DFT results

Q: What does r2SCAN+rVV10 with HSE06 band edges give for 1L GaSe in contact with Pb(110) (remark: this method failed a lab check: a barrier's change between two contacts, against spectra)?
A: The Schottky barrier to the conduction band is 0.592 eV and the Schottky barrier to the valence band is 2.40 eV.

Q: What does r2SCAN+rVV10 give for bct In(001)/tetragonal Ni2B(211), lattice match 4?
A: The work of separation W_sep is 2.41 J/m^2, the shortest nearest-neighbour distance across the interface is 2.50 Å and the work function difference (film minus the substrate) is -1.28 eV.

Task: estimate the r2SCAN+rVV10 with HSE06 band edges result for the arsenene/PtTe2 vdW heterojunction.
Answer: band offset CBM(top layer) − CBM(bottom layer) 0.304 eV

Task: estimate the r2SCAN+rVV10 result for zircon-type ThSiO4(100)/cubic CdTe(110).
Answer: work of separation W_sep 0.804 J/m^2, shortest nearest-neighbour distance across the interface 2.26 Å and interfacial dipole -0.432 eV

Task: estimate the r2SCAN+rVV10 result for cubic antiperovskite Sr3BiN(110)/cubic ZnS(110).
Answer: work of separation W_sep 0.753 J/m^2, shortest nearest-neighbour distance across the interface 2.58 Å and interfacial dipole -2.12 eV

Q: What does r2SCAN+rVV10 give for face-centered cubic Au(111)/B3 AlSb(111)A, lattice match 2 (remark: this method failed a lab check: work of separation)?
A: The work of separation W_sep is 1.37 J/m^2.

Q: What does r2SCAN+rVV10 with HSE06 band edges give for cubic SrTiO3(110) on tetragonal CuGaS2(101)?
A: The band offset VBM(film) − VBM(substrate) is -1.96 eV and the band offset CBM(film) − CBM(substrate) is -0.808 eV.

Q: What does r2SCAN+rVV10 give for F-43m ScPtSb(110) on C2/m HgCdO2(100)?
A: The work of separation W_sep is 1.90 J/m^2, the shortest nearest-neighbour distance across the interface is 2.00 Å and the interfacial dipole is -0.465 eV.

Q: What does r2SCAN+rVV10 with HSE06 band edges give for rhombohedral InSe(0001) on cubic MgTe2(110)?
A: The band offset VBM(film) − VBM(substrate) is -0.353 eV and the band offset CBM(film) − CBM(substrate) is -0.972 eV.

Q: What does r2SCAN+rVV10 give for 1L GaSe in contact with Al(110)?
A: The work per unit area to rigidly separate the interface is 0.324 J/m^2, the equilibrium interlayer distance deq is 3.04 Å, the contact work function is 4.04 eV and the sheet-induced vacuum level shift is -0.0633 eV.

Task: estimate the r2SCAN+rVV10 with HSE06 band edges result for tetragonal BaO2(110) on trigonal Ag2BaS2(10-11).
Answer: band offset VBM(film) − VBM(substrate) -1.09 eV and band offset CBM(film) − CBM(substrate) 0.784 eV

Q: What does r2SCAN+rVV10 give for hexagonal ZrB2(10-11)/hexagonal Nb5N6(0001)?
A: The work of separation W_sep is 2.82 J/m^2, the shortest nearest-neighbour distance across the interface is 2.18 Å and the work function difference (film minus the substrate) is 0.614 eV.